Computed values

With LDA, we obtain for interstitial Cu in TaCoP in Pnma a Cu–host binding energy for a single guest atom of -5.44 eV, an effective volume of one added copper atom of 18.8 Å^3 and a change in total magnetization of the cell upon insertion of one Cu atom of 0.00 Bohr magnetons.